Formula & Case & Theory & Theoretical band-gap energy [eV] \\
\hline
ordered Zr0.5Ti0.5SbBr & 2D slab, at the lattice parameters of ZrTiAs2Br2 & PBEsol & 0.00 \\